Compound & Method & Co-As bond length to the leaving ligand in the reactant [angstrom] & sum of Wiberg-Mayer bond orders to the leaving ligand & k$_{rel}$ (relaxed force constant) of the bond undergoing dissociation [N/m] & net Bader charge on the leaving group in the reactant [e] & Unrelaxed electronic dissociation energy [kJ mol⁻¹] \\
\hline
the gas-phase reaction CoCl2(AsH3) → CoCl2 + AsH3 & PBE0-D3(BJ) & 2.511 & 0.35 & 63 & 0.18 & 82 \\